DFT results

orthorhombic MnZnO2 (No. 26) / r2SCAN meta-GGA / largest site-resolved magnetic moment 3.92 Bohr magnetons / μ_0M 0.00 T / ferromagnetic stabilization energy relative to the lowest competing magnetic order -129 meV per magnetic atom
(1 1 2)-oriented triclinic AlScYLaO6 surface (No. 2) / r2SCAN meta-GGA / E_surf 1.27 J/m2
fcc Au (111)/orthorhombic ZnSiN2 (120) / r²SCAN+rVV10 (remark: this method failed a lab check: work of separation) / work per unit area to separate the interface into two free surfaces 1.80 J/m2
Fm-3m Pt(111) on P63/mmc MoS2(0001) / r²SCAN+rVV10 with HSE06 band edges (remark: this method failed a lab check: a barrier's change between two metals on one substrate) / Schottky barrier Φ_n 0.836 eV / Schottky barrier Φ_p 0.610 eV [measured: Pt on MoS2: Schottky barrier for electrons 230 meV (from transistor contacts)]
fcc Pt (111)/cubic HfO2 (111) / r²SCAN+rVV10 / minimum distance across the interface d_min 2.17 Å / interfacial dipole 0.516 eV
α-W (111)/trigonal La2O3 (0001) / r²SCAN+rVV10 (remark: this method failed a lab check: work of separation) / work per unit area to separate the interface into two free surfaces 1.91 J/m2
cubic La (111)/cubic CaF2 (111), coincidence cell 2 / r²SCAN+rVV10 (remark: this method failed a lab check: work of separation) / work per unit area to separate the interface into two free surfaces 0.623 J/m2
Fm-3m PbF2(110) on Fd-3m Ge(110), fit 2 / r²SCAN+rVV10 / work per unit area to separate the interface into two free surfaces 0.882 J/m2 / minimum distance across the interface d_min 1.89 Å / interfacial dipole -1.34 eV
fcc Cu (110)/orthorhombic PdGe (101) / r²SCAN+rVV10 / work per unit area to separate the interface into two free surfaces 2.96 J/m2 / minimum distance across the interface d_min 2.35 Å / work function difference (Cu minus PdGe) -0.311 eV
antifluorite K2S (110) on orthorhombic CsS (101), coincidence cell 2 / r²SCAN+rVV10 with HSE06 band edges / valence band step from CsS to K2S -0.277 eV / conduction band step from CsS to K2S 0.375 eV
cubic KBr (100) on monoclinic Y2SiO5 (10-1) / r²SCAN+rVV10 with HSE06 band edges / valence band step from Y2SiO5 to KBr 0.306 eV / conduction band step from Y2SiO5 to KBr -0.738 eV
BeHf on amorphous Al2O3 / r2SCAN meta-GGA (remark: a learned potential made the glass) / work function Φ of the detached electrode 3.68 eV / unrelaxed W_sep 3.49 J/m2
cubic Ir (100)/orthorhombic NiGe (011) / r²SCAN+rVV10 / work per unit area to separate the interface into two free surfaces 3.79 J/m2 / minimum distance across the interface d_min 2.34 Å / work function difference (Ir minus NiGe) 0.931 eV
tetragonal HfPa2SiN2 (No. 141) / r2SCAN meta-GGA / density 12.25 g/cm3 / decomposition energy ΔE_d (compound minus competing phases) 57 meV atom⁻¹ / cohesion energy 6.98 eV atom⁻¹ / electronic density of states at the Fermi level N(E_F) 0.53 per eV per atom
hexagonal Nb5N6 (0001)/cubic PbTe (111), coincidence cell 2 / r²SCAN+rVV10 (remark: this method failed a lab check: work of separation) / work per unit area to separate the interface into two free surfaces 1.53 J/m2
tetragonal AlFe10Mn4B4 (No. 115) / r2SCAN meta-GGA (remark: the magnetic order is undecided) / largest site-resolved magnetic moment 2.80 Bohr magnetons / μ_0M 1.80 T / magnitude of the spin polarisation of the Fermi-level density of states 32 % / ferromagnetic stabilization energy relative to the lowest competing magnetic order 0.0 meV per magnetic atom
cubic ZnS (110)/rhombohedral La2GeI2 (0001) / r²SCAN+rVV10 / work per unit area to separate the interface into two free surfaces 0.208 J/m2 / minimum distance across the interface d_min 3.55 Å / interfacial dipole 0.276 eV
CdTe/ZnMgTe (Zn fraction 0.4375) heterojunction on a (001) CdTe substrate / HSE06 with spin–orbit coupling / conduction band step from CdTe to Zn0.4375Mg0.5625Te 0.699 eV / valence band step from Zn0.4375Mg0.5625Te to CdTe 0.255 eV / calculated energy gap of CdTe 1.27 eV / calculated energy gap of Zn0.4375Mg0.5625Te 2.22 eV
Fm-3m Rh(100) on P42/n Zr3Ge(110), fit 4 / r²SCAN+rVV10 / work per unit area to separate the interface into two free surfaces 5.82 J/m2 / minimum distance across the interface d_min 2.47 Å / work function difference (Rh minus Zr3Ge) 1.43 eV
Fm-3m KCl(100) on P-3m1 CaMg2Sb2(10-11) / r²SCAN+rVV10 with HSE06 band edges / valence band step from CaMg2Sb2 to KCl -4.83 eV / conduction band step from CaMg2Sb2 to KCl 0.587 eV
InGaAs (In fraction 0.5)/Al0.5Ga0.5As0.75Sb0.25 heterojunction on a (001) In0.25Al0.75As substrate / HSE06 with spin–orbit coupling / conduction band step from In0.5Ga0.5As to Al0.5Ga0.5As0.75Sb0.25 0.812 eV / valence band step from Al0.5Ga0.5As0.75Sb0.25 to In0.5Ga0.5As 0.0450 eV / calculated energy gap of In0.5Ga0.5As 0.727 eV / calculated energy gap of Al0.5Ga0.5As0.75Sb0.25 1.58 eV
rhombohedral Ti5Al2C3 (0001)/hexagonal AlN (0001)A / r²SCAN+rVV10 (remark: this method failed a lab check: work of separation) / work per unit area to separate the interface into two free surfaces 4.42 J/m2
cubic TaN (100)/tetragonal LaOCl (001) stack / r²SCAN+rVV10 with HSE06 band edges (remark: this method failed a lab check: a barrier's change between two metals on one substrate) / Schottky barrier Φ_n 0.623 eV / Schottky barrier Φ_p 4.98 eV
Pnma Ca2SiO4(010) on P63mc GaN(11-20) / r²SCAN+rVV10 with HSE06 band edges / valence band step from GaN to Ca2SiO4 -0.995 eV / conduction band step from GaN to Ca2SiO4 1.74 eV
tetragonal PrOBr (001) on cubic ZnGa2O4 (100) / r²SCAN+rVV10 with HSE06 band edges (remark: 4f levels left out) / valence band step from ZnGa2O4 to PrOBr 1.21 eV / conduction band step from ZnGa2O4 to PrOBr 2.17 eV
Pd (001)/CuAlO2 (01−12) / r²SCAN+rVV10 / interfacial distance 2.02 Å
monoclinic Y2GeO5 (20-1)/cubic Si (110) / r²SCAN+rVV10 / work per unit area to separate the interface into two free surfaces 1.50 J/m2 / minimum distance across the interface d_min 1.68 Å / interfacial dipole -1.95 eV
1L-SnO/TaS2 interface / r²SCAN+rVV10 / unrelaxed work of adhesion 0.259 J/m2 / interlayer distance 3.44 Å / work function Φ of the contact 6.13 eV / vacuum level shift on adding the 2D layer -0.686 eV
Ru (0001)/LaAlO3 (10−10) / r²SCAN+rVV10 / interfacial distance 2.17 Å
hexagonal Co (10-10)/cubic LiCl (100) / r²SCAN+rVV10 / minimum distance across the interface d_min 2.52 Å / interfacial dipole 1.20 eV
tetragonal HfSi (No. 141) / r2SCAN meta-GGA / bulk modulus B_0 161 GPa
hexagonal Hf (10-10)/orthorhombic PtSi (100), coincidence cell 2 / r²SCAN+rVV10 / work per unit area to separate the interface into two free surfaces 4.44 J/m2 / minimum distance across the interface d_min 2.61 Å / work function difference (Hf minus PtSi) -1.07 eV